Computed values

thermal ALD of Rh on Rh(111) from Rh(Me-amd)(CO)2, then O2, then CH3OH (doses: 10 Pa for 2 s then 100 Pa for 10 s then 100 Pa for 10 s, with 5 s purges, Me-amd: N,N'-dimethylacetamidinate) was studied in a mean-field microkinetic model on r²SCAN+rVV10//rev-vdW-DF2 (worse than guessing on published processes) (remark: this model missed its lab check; the model has no sink for the precursor's carbon, so any that stays limits growth; the slab's lower magnetic state isn't used; no growth of Rh, with solid C favoured; that may be false, as this functional puts deposition too far uphill; a gap in growth may be false, as a full layer can jam in the model), where its net Rh growth per cycle (200 °C) equals 0.00 atoms/nm².